DFT results

Compound	Symmetry	Method	Remark	Result
orthorhombic Sc4BS3	Cmmm, #65	isotropic Eliashberg theory in r2SCAN	-	superconducting temperature by isotropic Eliashberg theory in r2SCAN, with any correction for spin-orbit coupling 0.0 K
CaGd2Te4	I-42d	HSE06	-	calculated least direct gap 1.79 eV
tetragonal Sn4PdCo	P4/mmm, #123	r2SCAN	-	shear modulus 36 GPa; Young's modulus 96 GPa
cubic Au4SO4Te	P213, #198	r2SCAN	-	energy of formation -0.48 eV per atom
sulvanite-type VCu3Te4	-	phonons at Γ and the response to a field (r2SCAN+rVV10)	-	static permittivity, as AMSET was given it 11.4; polar phonon's effective energy 13 meV
rhombohedral CrAl3Mg2S8	R-3m, #166	r2SCAN	-	free path beyond which half of the heat is carried at 300 K by the Boltzmann equation in r2SCAN 85.2 nm; share of the heat-carrying phonons' scattering that is by four-phonon collisions at 300 K by the Boltzmann equation in r2SCAN 4.1 %
monoclinic TeBrO3F5	P21/c, #14	r2SCAN+rVV10	-	volume 14.5 Å³ per atom
orthorhombic AlMoZr	Amm2, #38	r2SCAN, for the best-conducting or the mean polarisation	above a zero of ε1 at 1.58 eV that is too damped to count	energy of the lowest plasmon for the best-conducting or the mean polarisation 18.36 eV